Calculations on the protolytic cleavage of a ligand from Ti(CH3)Cl3 by HN(CH3)2 yielding Ti(N(CH3)2)Cl3 and CH4 in the gas phase with ωB97X-D3(BJ) yield a Ti-N distance (new bond in the first product) of 1.81 Å, a Ti-N Mayer bond order (new bond in the first product) of 1.24, a Hirshfeld charge on the Ti in the first product of 0.43 e, a H-C distance (new bond in the second product) of 1.10 Å and a H-C Mayer bond order (new bond in the second product) of 1.00.

With DFT-PBEsol, we obtain for the band of the O-H stretch of OH bonded to Al and Hf (one mode per cell) at the reacting site after the step O-H* + AlMe3 → O-AlMe2* + CH4 on (-111) facet of monoclinic HfO2 hydroxylated to 2.3 terminal and 2.3 bridging OH sites per nm² (1.3 nm² cell) (remark: such values missed their lab check in r2SCAN+rVV10; the product may have lower forms) a harmonic wavenumber of 3624 cm-1.

With DFT-PBEsol, we obtain for the polar Pca2₁ phase of Hf0.5Zr0.5O2 with 3.12 cat.% Sr and 3.12 cat.% W (stress-free, one quasi-random Hf15Zr15SrWO64 cell, single domain, axis 1 the long one and 3 along the polarization as counted from fluorite) (remark: not checked against measurements) an elastic constant C44 of 82 GPa, an elastic constant C55 of 80 GPa and an elastic constant C66 of 119 GPa.

With optB88-vdW//rev-vdW-DF2, we obtain for the reaction Co(CO)3(NO)* → Co(CO)3* + NO* on Si-terminated CoSi2(111) precovered with 5.4 Co per nm² (1.12 nm² cell) (remark: the same calculation in rev-vdW-DF2 missed its lab check on clean surfaces' barriers; the clean surface's value is doubtful; it binds differently on the clean surface) an energy of the transition state less that on the clean surface, both relative to the gas of -2.01 eV.

Calculations on a Zn atom (bonded to 4 O at 1.91 to 2.01 Å) in amorphous mixed oxide of indium, gallium and zinc in the atomic proportions 3:1:1 (defect-free, quenched sample 6) with DFT (r2SCAN) (remark: such values missed their lab check; a learned potential made the glass) yield a quadrupole coupling C_Q of ⁶⁷Zn of 16.7 MHz and a field-gradient asymmetry η of 0.82.

With rev-vdW-DF2, we obtain for cyclo[C(CHC)CH(O)CHCHCH](ads) on Rh(100) (remark: this method missed its lab check) a formation energy (against CH4(g), H2O(g) and H2(g)) of 6.77 eV.

Calculations on a surface O atom (bonded to H, and to In of the adsorbate; accepting 2 H bonds from O, donating an H bond to O; 1.3 Å above the adsorbate-free surface's top heavy atom) beside reacted InMe3 (split into C2H7InO (with OH from the slab, with no bond to the surface) and CH3 (on Si)) on Si(111), with one OH on each top Si atom (coverage 0.87 per nm²) with r²SCAN on r²SCAN+rVV10 geometries (remark: an idealized termination; other products may be lower) yield a Bader charge of O (ground state) of -1.30 e and a Bader charge of O (with the core hole, counting its charge) of -0.81 e.

With ωB97M-V//r²SCAN+rVV10, we obtain for the reaction Ca* + 2 F* + H(Me2amd)(g) → Ca vacancy + CaF(Me2amd)(g) + HF(g) (Me2amd = N,N'-dimethylacetamidinate) at a top Ca atom (originally bonded to 7 F) on CaF2(111) (1.52 nm² cell) (remark: r2SCAN+rVV10 missed its lab check on which materials etch) an overall reaction energy per atom removed of 6.87 eV.

Calculations on ZrF adsorbed on Al-terminated D023-ZrAl3(110) with rev-vdW-DF2 yield a net Bader charge on the adsorbate of 0.61 e, a work function change on adsorption (one adsorbate per 1.47 nm²) of 0.44 eV and a highest harmonic wavenumber of the adsorbate of 603 cm-1.

Calculations on a Ga atom (bonded to 6 O; to 5 O without the defect; 3.90 Å from the defect) at interstitial H (charge -1; as H on metal; nearest metals Ga at 1.5 Å, Ga at 2.2 Å, Ga at 2.7 Å, Ga at 2.8 Å and Ga at 2.9 Å) in am-Ga2O3 with DFT (r2SCAN) (remark: such values missed their lab check; a learned potential made the glass; usually not the lowest form at this charge) yield a quadrupole coupling C_Q of ⁷¹Ga of -10.5 MHz and a field-gradient asymmetry η of 0.63.

With hybrid DFT (HSE06), we obtain for Ta on Mg's site in MgZnSe2 (P-4m2) (an ordered alloy) (remark: spin-orbit coupling matters here, and is left out; less sure for a partly filled d or f shell; the host's gap may be too narrow) a transition level above valence band (+3/+2) of 0.55 eV, a transition level below conduction band (+3/+2) of 2.39 eV, a transition level above valence band (+2/+1) of 1.27 eV, a transition level below conduction band (+2/+1) of 1.67 eV, a transition level above valence band (+1/0) of 2.79 eV and a transition level below conduction band (+1/0) of 0.15 eV.

With a mean-field microkinetic model on optB88-vdW//rev-vdW-DF2 (worse than guessing on published processes), we obtain for thermal ALD of Ru on Ru(10-11) from Ru(cymene)(chd), then O3, then H2 (doses: 10 Pa for 2 s then 100 Pa for 10 s then 100 Pa for 10 s, with 5 s purges, chd: 1,3-cyclohexadiene, cymene: p-cymene) (remark: this model missed its lab check; the model has no sink for the precursor's carbon, so any that stays limits growth; saturation is unsure, as dense layers rebuild the surface; the window has gaps) a lowest temperature of the ALD window (scanned from 50 to 400 °C) of 100 °C.

With DD-r²SCAN, we obtain for F on O's site next to Sr on La's site in rhombohedral LaAlO3 (R-3c) (in its lowest form at each charge) (remark: rough, as the host's stress is far from linear; depends on the cell's size; not checked against measurements) a relaxation volume (charge 0) of 0.4 Å³, a slope of the formation energy with tensile biaxial strain in the (001) plane (charge 0) of 127 meV/%, a slope of the formation energy with tensile strain under uniaxial stress along [100] (charge 0, minimum over orientations) of 30 meV/% and a slope of the formation energy with tensile strain under uniaxial stress along [100] (charge 0, maximum over orientations) of 30 meV/%.

With RPBE//rev-vdW-DF2, we obtain for H transfer to the surface (SiH3N(CH3)2* → SiH2N(CH3)2* + H*) on the Si-terminated Mo3Si(110) slab with a preadsorbed I layer of 5.9 atoms nm⁻² (1.35 nm² cell) (remark: the layer rearranges into a higher form than its reference, and a lower one may exist; getting through the layer probably has a higher barrier; it binds differently on the clean surface) an energy of the transition state less that on the clean surface, both relative to the gas of 3.34 eV.

With B2GP-PLYP-D3(BJ)//ωB97X-D3(BJ), we obtain for the gas-phase dissociative ionization e⁻ + Sn(iPr)(NMe2)3 → Sn(iPr)(NMe2)2 + NMe2⁺ (rearranged) + 2 e⁻ (remark: not checked against measurements) a thermochemical threshold energy at 0 K of 8.26 eV.

With PBEsol on r²SCAN+rVV10 geometries, we obtain for (Y, Nb) co-doped BaZrO3 perovskite (1 Y and 1 Nb on Zr sites per 8 f.u.) (lowest arrangement found, stress-free, space group P4/m, pseudocubic axes a ≤ b ≤ c) (remark: this method missed its lab check) an optical permittivity along a of 4.94, an optical permittivity along b of 4.94 and an optical permittivity along c of 4.97.

Calculations on OH⁻-induced rupture of the Si–Si bond in the model silicon cluster SiH3-SiH3 in water (6 further explicit waters, etchant at 1 mol/L, associative path) with PBE0-D3(BJ)/SMD//B3LYP-D4 (remark: this method missed its lab check; the change with temperature is unreliable) yield a log10 of the Eyring rate per bond in s⁻¹ (80 °C, 1 mol/L of etchant) of 4.3.

With ωB97M-V//ωB97X-D3(BJ), we obtain for the homogeneous gas-phase protolytic reaction between W(CH3)6 and CH3OH producing W(CH3O)(CH3)5 and CH4 (remark: this method missed its lab check on transition metals' reaction enthalpies) a reaction enthalpy at 298 K of -154.9 kJ/mol, a Gibbs energy of reaction at 100 °C and 1 bar of -146.2 kJ/mol, a Gibbs energy of reaction at 200 °C and 1 bar of -143.3 kJ/mol, a Gibbs energy of reaction at 300 °C and 1 bar of -140.2 kJ/mol and a Gibbs energy of reaction at 400 °C and 1 bar of -136.9 kJ/mol.

Calculations on a Bi substitutional on In (Bi_In) in c-In2O3 (charge +1, spin 1/2, on the In site with 6 O at a mean 2.19 Å, about C2 symmetry, nucleus: In with 6 O at 2.11 to 2.26 Å, 3.44 Å from the atom with the most spin, mean of 2 alike) with r²SCAN on HSE06 geometries yield a quadrupole coupling eQVzz/h of ¹¹⁵In of 148 MHz and a net spin on the atom (in its Voronoi cell) of -0.001 electrons.

With r²SCAN + transition-state theory with a kT/h prefactor, we obtain for V_O near the SiO2/4H-SiC interface, polar (0001) and (000-1) faces (3.1 Å into the amorphous SiO2 from interface 1, the Si face, (0001), of 4H-SiC against SiO2, total charge 0, reaction: Si-Si + HF → Si-F + H-Si) (remark: one path at one site in one model; not checked against measurements) a log10 of the zero-point-corrected forward rate per second (at 125 °C) of 6.8, a log10 of the zero-point-corrected forward rate per second (at 400 °C) of 9.5, a log10 of the zero-point-corrected reverse rate per second (at 125 °C) of -17.3 and a log10 of the zero-point-corrected reverse rate per second (at 400 °C) of -4.7.

With RPBE on r²SCAN+rVV10 geometries, we obtain for an MFM capacitor at V = 0 (film: Pca21 Hf0.5Zr0.5O2 (001), both electrodes: W (110)) (8 cation planes thick, ordered alloy, bcc W strained to fit the film, abrupt single-domain model, polarization counted from cubic fluorite, with 1/6 O added for each outermost cation at its top interface, at the bottom electrode) (remark: the same calculation in r2SCAN+rVV10 missed its lab check; includes any change in the interface's bonding) a change in the electron barrier on polarization switching (pointing away from the electrode minus toward it) of -0.43 eV.

With DD-RSH-CAM, we obtain for a Pt substitutional on Ti (Pt_Ti) in rhombohedral BaTiO3 a distance from the Pt atom to its nearest neighbour, O (charge 0) of 2.00 Å, a displacement of the Pt atom from the lattice site (charge 0) of 0.19 Å, a distance from the Pt atom to its nearest neighbour, O (charge -1) of 2.03 Å, a displacement of the Pt atom from the lattice site (charge -1) of 0.17 Å, a distance from the Pt atom to its nearest neighbour, O (charge -2) of 2.04 Å and a displacement of the Pt atom from the lattice site (charge -2) of 0.14 Å.

Calculations on an O atom (bonded to 4 In; 3.07 Å from the defect) at an O vacancy (charge 0; the missing O was bonded to 4 In; nearest metals In at 1.9 Å, In at 2.3 Å, In at 2.5 Å, In at 2.7 Å and Zn at 3.1 Å) in amorphous ternary oxide containing indium and zinc in a mole ratio of 5 to 1 with DFT (r2SCAN) (remark: not checked against measurements; a learned potential made the glass; it may ionize in a larger cell; with the core hole its sign may differ) yield an initial-state O 1s binding-energy shift (relative to its element's mean in the defect-free film) of 0.23 eV and an initial-state O 1s binding-energy shift (relative to the same atom without the defect) of 0.12 eV.

With DFT (r2SCAN), we obtain for nitrogen substituting for oxygen near the interface of amorphous Al2O3 on amorphous InGa3Zn2O8 (6.3 Å into the amorphous InGa3Zn2O8 from interface 1, at a site bonded to 1 Ga + 2 In + 1 Zn) (remark: one site in one model; not converged with the cell's size; the same calculation in HSE06 missed its lab check) an effective correlation energy U (charge 0) of 0.18 eV.

With RPBE, we obtain for substitutional Cu–V_Rh pair diffusion along the Σ3 (111)[1-10] symmetric tilt grain boundary in CsCl-type RhAl (remark: not checked against measurements) a segregation energy from the same defect in bulk RhAl (negative if bound) of -0.89 eV.

Calculations on an O atom (bonded to 3 Zn; to 4 Zn without the defect; 3.34 Å from the defect) at an O vacancy with one H 3.4 Å away (charge -1; as H on metal; the missing O was bonded to 1 Ga and 2 Zn; the metals nearest to the vacant site are Zn at 1.6 Å, Zn at 1.7 Å, Zn at 2.1 Å, Zn at 2.2 Å and Zn at 3.3 Å) in amorphous In-Ga-Zn oxide (In:Ga:Zn = 1:1:4) with LAK on r²SCAN geometries (remark: such values missed their lab check; a learned potential made the glass; it may ionize in a larger cell; metals trap two of the electrons, and in HSE06 such forms are almost never as stable as charge +1; includes a lasting rearrangement of the glass) yield a quadrupole coupling C_Q of ¹⁷O of 3.97 MHz.

Calculations on the gas-phase ion-pair formation e⁻ + InCl2(NEtMe) → InCl2⁻ + NEtMe⁺ (rearranged) + e⁻ with CCSD(T)//ωB97X-D3(BJ) (remark: not checked against measurements) yield a thermochemical threshold energy at 0 K of 4.35 eV.

Calculations on P on Si's site next to Zr on Si's site in α-quartz SiO2 (P3221) (charge 0, spin 1/2, about C1 symmetry, nucleus: O with 1 P at 1.58 Å and 1 Zr at 1.99 Å, 1.58 Å from the atom with the most spin) with hybrid DFT (HSE06) (remark: this charge is never the stable one) yield a net p spin on the atom (in its PAW sphere) of 0.012 electrons.

With DFT (r2SCAN), we obtain for an O atom (bonded to 3 In; 3.92 Å from the defect) at interstitial H (charge -1; as a hydroxyl; nearest metals Ga at 2.5 Å, In at 2.5 Å, In at 2.7 Å, In at 2.7 Å and In at 2.8 Å) in amorphous ternary oxide containing indium and gallium in a mole ratio of 1 to 1 (remark: not checked against measurements; a learned potential made the glass; it may ionize in a larger cell; metals trap two of the electrons, and in HSE06 such forms are almost never as stable as charge +1; includes a lasting rearrangement of the glass; without the cell's charged background, about 0.2 eV higher per unit of positive charge; with the core hole its sign may differ) an initial-state O 1s binding-energy shift (relative to its element's mean in the defect-free film) of 0.03 eV and an initial-state O 1s binding-energy shift (relative to the same atom without the defect) of 0.30 eV.

Calculations on a Ga atom (with a share of the trapped electrons; neighbours O at 1.92, 1.92, 1.93 and 2.33 Å; nearest metal Ga at 2.41 Å; 1.76 Å from the defect) at an O vacancy (charge 0; the missing O was bonded to 3 Ga and 1 Zn; nearest metals Ga at 1.4 Å, Ga at 1.8 Å, Zn at 2.6 Å, Ga at 2.8 Å and Ga at 3.5 Å) in amorphous Ga-Zn oxide (Ga:Zn = 5:1) with HSE06 on r²SCAN geometries (remark: such values missed their lab check; a learned potential made the glass; includes a lasting rearrangement of the glass) yield a quadrupole coupling C_Q of ⁷¹Ga of -20.1 MHz and a field-gradient asymmetry η of 0.55.

With PBEsol on HSE06 geometries, we obtain for an O interstitial next to a Sc substitutional on Si (O_i–Sc_Si) in 4H-SiC (#186) (4H polytype, charge +1, spin 1, on the quasi-cubic site of Si, about C1 symmetry, nucleus: Sc with 1 O at 2.03 Å and 5 C at 2.08 to 2.63 Å, part of the defect, 2.48 Å from the atom with the most spin) (remark: not checked against measurements; the ground state is unsure) a quadrupole coupling eQVzz/h of ⁴⁵Sc of 29.9 MHz.

Calculations on a C atom (in C12H10Co2O6; bonded to O, C and 2 Co) of reacted dicobalt hexacarbonyl tert-butylacetylene (rearranged) on hydroxylated m-ZrO2(-111) slab with 4.5 bridge-bonded OH per nm² of surface (coverage 0.75 per nm²) with PBEsol ΔSCF on r²SCAN+rVV10 geometries (remark: not checked against measurements; other products may be lower) yield a core-level C 1s binding-energy shift (relative to C bonded to O and Co in gaseous CCTBA, a mean over 6 such atoms) of -1.97 eV.